Computed values

HSE06 on r²SCAN geometries gives a Ga atom (bonded to 5 O; 2.67 Å from the defect) at interstitial H (charge -1; as a hydroxyl; nearest metals Zn at 2.3 Å, Ga at 2.3 Å, In at 2.6 Å, Ga at 2.7 Å and Ga at 3.2 Å) in amorphous-phase InGaZnO₄ (remark: such values missed their lab check; a learned potential made the glass; it may ionize in a larger cell; metals trap two of the electrons, and in HSE06 such forms are almost never as stable as charge +1; includes a lasting rearrangement of the glass) a ⁷¹Ga quadrupole coupling constant (C_Q) of 22.7 MHz.
LAK on r²SCAN geometries gives a Ga atom (bonded to 5 O; 3.79 Å from the defect) at an O vacancy holding two H (charge +2; as one H on metal and a hydroxyl; the missing O was bonded to 4 Ga; nearest metals Ga at 1.8 Å, Ga at 2.1 Å, Ga at 2.2 Å, Ga at 2.4 Å and Ga at 3.3 Å) in amorphous Ga2O3 (remark: such values missed their lab check; a learned potential made the glass) a ⁷¹Ga quadrupole coupling constant (C_Q) of 16.5 MHz.